DFT results

When orthorhombic InCl₂ (indium dichloride) in Pnna, No. 52 is calculated with r2SCAN+rVV10, the electron mass (along b) is 0.92 m_e, the electron mass (along a) is 0.92 m_e and the electron mass (along c) is 1.6 m_e. When CsCeMo2O8 in P-3m1 is calculated with r2SCAN+U, the electron mass (in the ab plane) is 1.6 m_e and the electron mass (along c) is 6.4 m_e. When Na3YPu2S6 in C2/m is calculated with r²SCAN, the electron mass (along b) is 9.2 m_e and the electron mass (along a) is 9.7 m_e. When tetragonal KNaTl₂Br₈ in I-4, No. 82 is calculated with r2SCAN+rVV10, the electron mass (in the ab plane) is 0.41 m_e and the electron mass (along c) is 0.63 m_e. When rhombohedral PrHBrCl in R3m, No. 160 is calculated with r2SCAN+rVV10, the electron mass (in the ab plane) is 1.2 m_e and the electron mass (along c) is 4.5 m_e. When monoclinic Ag₃(AsO₄)₂ in P2₁/c, No. 14 is calculated with r²SCAN, the electron mass (along b) is 2.3 m_e, the electron mass (at 15° from a) is 2.5 m_e and the electron mass (at 15° from the normal to the ab plane) is 11 m_e. We ran r2SCAN+rVV10 on tetragonal CaPb₄Te₅ in I4/mmm, No. 139 and found that its electron mass (in the ab plane) is 0.17 m_e and its electron mass (along c) is 1.2 m_e. We ran r²SCAN on orthorhombic Dy₂ZnS₄ in Pnma, No. 62 and found that its electron mass (along b) is 0.35 m_e, its electron mass (along a) is 0.92 m_e and its electron mass (along c) is 2.0 m_e.